Calculated properties

compound, symmetry, functional, "abs. cross section per particle volume (small sphere in water, 400–700 nm) [μm²/μm³]", "abs. cross section per particle volume (small sphere in water, 700–1350 nm) [μm²/μm³]"
Ni3Zn2Sn2, R3m, r²SCAN, 20, 7.1